Simulation summary

TiTa2GeSi5 (space group C2) / DFT-LDA (remark: doubtful: it includes the strain energy of another functional's geometry) / formation enthalpy -0.57 eV per atom
WTiSi2C4 (space group P3m1) / SG4 / density of states N(E) averaged over approximately E_F ± 0.2 eV 0.389 states/eV per atom
Ta2ZrVN4 (space group P4mm) / vdW-DF3-opt2 (remark: not the ground state; doubtful) / computed bandgap energy 0.00 eV
CoNiAl5 (space group Cm) / HSE (remark: doubtful: it includes the strain energy of another functional's geometry) / formation enthalpy -0.15 eV per atom